First-principles data

Q: What does PBEsol+DMFT give for CoIr<sub>4</sub>Y<sub>2</sub>Si<sub>3</sub> (P-4m2)?
A: The maximum long-time d-shell magnetic moment in the paramagnetic phase is 0.727 μB and the largest instantaneous d-shell moment m<sub>inst</sub> is 1.617 μB.